DFT results

HSE06 predicts that CsLa3O5 (Pnma) has a computed least direct gap of 4.96 eV, a computed band gap with spin-orbit coupling of 4.85 eV, a density of 5.44 g/cm³ and an energy above competing phases of 46 meV/atom.
r2SCAN+rVV10, at 300 K with vibrations gives Sc5Se7 (scandium selenide) (P-1) a volume at 300 K with vibrations by r2SCAN of 23.32 Å³ per atom.